Simulation summary

With LDA, we obtain for SnSi11 (C222) a density of states within about 0.4 eV of the Fermi level of 0.368 states/eV per atom.

With PBE+D3(BJ), we obtain for VSn3S8 (P2/m) (+1.5% uniaxial strain along [100], other dimensions held) a density of states within about 0.4 eV of the Fermi level of 0.332 states/eV per atom, a spin polarisation near the Fermi level of 48.09 %, a largest spin moment on one atom of 0.777 μB, an energy relative to the unstrained cell of 1.845 meV/atom and a uniaxial stress, positive in tension of 1.937 GPa.

Calculations on InAuBa2Cl8 (P4mm) (under 2 GPa) with PBE+D3 (remark: doubtful) yield a density of states within about 0.4 eV of the Fermi level of 0.189 states/eV per atom.

Calculations on SnSTe (P-6m2) (on the lattice of WSTe) with rev-vdW-DF2 yield a density of states within about 0.4 eV of the Fermi level of 0.504 states/eV per atom.

With PBEsol, we obtain for Mg3Si2GeP6 (P31m) a density of states within about 0.4 eV of the Fermi level of 0.262 states/eV per atom.

With WC, we obtain for RuTiSr2O6 (P4/mbm) (+2% equibiaxial strain in (001), other strain components zero) a density of states within about 0.4 eV of the Fermi level of 0.298 states/eV per atom, a spin polarisation near the Fermi level of -27.55 % and a largest spin moment on one atom of 1.161 μB.

Calculations on BaNi2PAs (P4mm) (spins alternating (001) planes) with PBE yield a density of states within about 0.4 eV of the Fermi level of 0.636 states/eV per atom, a largest spin moment on one atom of 0.341 μB and an energy relative to the ferromagnetic start of 2.20 meV per Ni atom.

Calculations on Zr6NbGeO16 (C2) with PBE (remark: doubtful) yield a density of states within about 0.4 eV of the Fermi level of 0.200 states/eV per atom.

With PBE+D3(BJ), we obtain for AlB5N4P2 (P3m1) (remark: doubtful) a density of states within about 0.4 eV of the Fermi level of 0.119 states/eV per atom.

Calculations on ZnCuS2 (P-6m2) with LDA yield a density of states within about 0.4 eV of the Fermi level of 0.530 states/eV per atom.

With PBE, we obtain for Ta2ZrNbO8 (P-4m2) (remark: doubtful) a density of states within about 0.4 eV of the Fermi level of 0.684 states/eV per atom.

Calculations on PbSi5C3Ge3 (P3m1) (under 16 GPa) with r²SCAN (remark: doubtful) yield a density of states within about 0.4 eV of the Fermi level of 0.241 states/eV per atom.

With PBEsol, we obtain for Nb3Ru2Al7 (Fmmm) (-1.5% biaxial strain in the (100) plane, other dimensions held) a density of states within about 0.4 eV of the Fermi level of 0.675 states/eV per atom, an energy relative to the unstrained cell of 8.785 meV/atom and a mean in-plane stress, positive in tension of -6.010 GPa.

With LAK, we obtain for Pt (platinum) (Fm-3m) a density of states within about 0.4 eV of the Fermi level of 1.476 states/eV per atom.

With PBE, we obtain for Fe5B2Ge (I4/mcm) a density of states within about 0.4 eV of the Fermi level of 0.844 states/eV per atom, a spin polarisation near the Fermi level of -40.00 % and a largest spin moment on one atom of 2.221 μB.

Calculations on ordered Pt2Ge1.5Si1.5 (Pm) with PBE yield a density of states within about 0.4 eV of the Fermi level of 0.247 states/eV per atom.

Calculations on MoSnS3Se (P3m1) (on the lattice of MoReS3Se) with PBE+D3(BJ) yield a density of states within about 0.4 eV of the Fermi level of 0.275 states/eV per atom.

Calculations on V5B2Si (I4/mcm) with LAK yield a density of states within about 0.4 eV of the Fermi level of 0.404 states/eV per atom.

With PBE+D3(BJ), we obtain for ReMo2WS8 (Pmm2) (-0.75% strain applied along the [001] axis) (remark: doubtful: the average over energy may be far from the value at the Fermi level itself, and can even change the other way) a density of states within about 0.4 eV of the Fermi level of 0.239 states/eV per atom.

Calculations on Nb3Al4C6 (R-3m) with PBE yield a density of states within about 0.4 eV of the Fermi level of 0.265 states/eV per atom.

With PBE+D3(BJ), we obtain for Al5InN5Sb (P3m1) (biaxially strained by -2% in the (0001) plane) a density of states within about 0.4 eV of the Fermi level of 0.132 states/eV per atom.

With LDA, we obtain for CSi5 (P-6m2) (biaxially strained by +1% in the (0001) plane) a density of states within about 0.4 eV of the Fermi level of 0.125 states/eV per atom.

Calculations on alpha-Bi2Rh (biaxially strained by -3% in the (001) plane) with LDA yield a density of states within about 0.4 eV of the Fermi level of 0.372 states/eV per atom.

Calculations on ordered Sn0.25Ge1.75C (Cm) with revPBE yield a density of states within about 0.4 eV of the Fermi level of 0.128 states/eV per atom.

With TPSS, we obtain for SnInCuO4 (Pmc21) (under 2.5 GPa) a density of states within about 0.4 eV of the Fermi level of 0.192 states/eV per atom.

With r2SCAN+rVV10, we obtain for CrBe12 (I4/mmm) a density of states within about 0.4 eV of the Fermi level of 0.164 states/eV per atom, a spin polarisation near the Fermi level of -14.19 % and a largest spin moment on one atom of 2.479 μB.

With r²SCAN, we obtain for PbSi5C5Sn (P3m1) (biaxially strained by +1.6% in the (0001) plane) a density of states within about 0.4 eV of the Fermi level of 0.125 states/eV per atom.

With revPBE, we obtain for TaNbW2O8 (Pm) (+1% uniaxial strain along [001]) a density of states within about 0.4 eV of the Fermi level of 0.388 states/eV per atom.

Calculations on Al2Nb3Ti3C4 (P3m1) (-2% strain applied along the [11-20] axis) with PBEsol yield a density of states within about 0.4 eV of the Fermi level of 0.316 states/eV per atom, an energy relative to the unstrained cell of 5.260 meV/atom and a uniaxial stress, positive in tension of -6.637 GPa.

Calculations on NbZrHf2O8 (Pmm2) (+0.75% strain applied along the [100] axis) with LDA (remark: doubtful) yield a density of states within about 0.4 eV of the Fermi level of 0.257 states/eV per atom.

With PBE, we obtain for Nb2HfN3 (P4/mmm) (under 6 GPa) a density of states within about 0.4 eV of the Fermi level of 0.440 states/eV per atom.

With LDA, we obtain for ordered WSe0.25Te1.75 (Pm) (biaxially strained by +3% in the (001) plane) a density of states within about 0.4 eV of the Fermi level of 0.322 states/eV per atom, an energy relative to the unstrained cell of 24.16 meV/atom and a mean in-plane stress, positive in tension of 5.255 GPa.